Computed values

Q: What does r2SCAN+rVV10 give for monoclinic K2MnV2O7 (space group C2/c, monoclinic)?
A: The modulus of rigidity is 27 GPa and the Young's modulus is 68 GPa.

Task: estimate the DFT-r2SCAN result for MnCu7 (space group C2/m).
Answer: modulus of rigidity 57 GPa and Young's modulus 151 GPa

Q: What does DFT-r2SCAN give for Nb2GaC MAX phase (space group P63/mmc)?
A: The modulus of rigidity is 112 GPa and the Young's modulus is 280 GPa.

Task: estimate the r2SCAN+U result for double perovskite La2MnTiO6.
Answer: modulus of rigidity 72 GPa and Young's modulus 188 GPa

Task: estimate the DFT-PBEsol result for Al20Si4P15 (space group Pmma).
Answer: modulus of rigidity 34 GPa and Young's modulus 90 GPa

Q: What does r2SCAN+U give for rhombohedral La7Mo7O30 (space group R-3, rhombohedral)?
A: The modulus of rigidity is 55 GPa and the Young's modulus is 143 GPa.

Q: What does DFT-r2SCAN give for monoclinic LaScGaN3 (space group Cc, monoclinic)?
A: The modulus of rigidity is 43 GPa and the Young's modulus is 116 GPa.

Q: What does r2SCAN+rVV10 give for Ti4GeN3 (space group P63/mmc)?
A: The modulus of rigidity is 144 GPa and the Young's modulus is 358 GPa.

Q: What does DFT-r2SCAN give for monoclinic Mg5ZrTa2N8 (space group Cm, monoclinic)?
A: The modulus of rigidity is 48 GPa and the Young's modulus is 128 GPa.

Task: estimate the DFT-r2SCAN result for trigonal AgBeAlO3 (space group P3m1, trigonal).
Answer: modulus of rigidity 78 GPa and Young's modulus 206 GPa

Task: estimate the r2SCAN+rVV10 result for tetragonal Be4Te3S (space group I-42m, tetragonal).
Answer: modulus of rigidity 48 GPa and Young's modulus 118 GPa

Q: What does r2SCAN+rVV10 give for InBP2 (space group I-42d)?
A: The modulus of rigidity is 69 GPa and the Young's modulus is 170 GPa.

Q: What does r2SCAN+rVV10 give for triclinic tin(II) tungstate (SnWO4) (space group P-1, triclinic)?
A: The modulus of rigidity is 26 GPa and the Young's modulus is 65 GPa.

Q: What does DFT-r2SCAN give for Ac2BeO4 (space group P21/c)?
A: The modulus of rigidity is 56 GPa and the Young's modulus is 145 GPa.

Task: estimate the DFT-r2SCAN result for rhombohedral La2Mg14Ga3 (space group R-3m, rhombohedral).
Answer: modulus of rigidity 34 GPa and Young's modulus 82 GPa

Q: What does r2SCAN+rVV10 give for ZrSiTe (space group P4/nmm)?
A: The modulus of rigidity is 43 GPa and the Young's modulus is 102 GPa.

Task: estimate the r2SCAN+rVV10 result for triclinic Cs(OF2)(PF6) (space group P-1, triclinic).
Answer: modulus of rigidity 5 GPa and Young's modulus 14 GPa

Task: estimate the DFT-r2SCAN result for rhombohedral dysprosium sesquioxide (Dy2O3) (space group R-3c, rhombohedral).
Answer: modulus of rigidity 67 GPa and Young's modulus 176 GPa
As measured, Dy2O3 (Ia-3) has a Young's modulus of 160 GPa (ceramic). As measured, Dy2O3 (Mn2O3 type, Ia-3) has a shear modulus of 64.4 GPa (polycrystal, 298 K, resonance).

Q: What does r2SCAN+U give for monoclinic LaCu2O4 (space group C2/m, monoclinic)?
A: The modulus of rigidity is 42 GPa.

Q: What does DFT-r2SCAN give for cubic MgAgSn (space group F-43m, cubic)?
A: The modulus of rigidity is 25 GPa and the Young's modulus is 66 GPa.

Task: estimate the DFT-r2SCAN result for trigonal V2CCl2 (space group P-3m1, trigonal).
Answer: modulus of rigidity 15 GPa and Young's modulus 42 GPa

Q: What does r2SCAN+rVV10 give for Ca2(O2)F2 (space group P63/mmc)?
A: The modulus of rigidity is 37 GPa and the Young's modulus is 97 GPa.

Q: What does r2SCAN+D4 give for orthorhombic NbGaSi (space group Cmcm, orthorhombic)?
A: The modulus of rigidity is 116 GPa and the Young's modulus is 281 GPa.

Task: estimate the DFT-PBEsol result for trigonal Bi4Te (space group P-3m1, trigonal).
Answer: modulus of rigidity 21 GPa and Young's modulus 54 GPa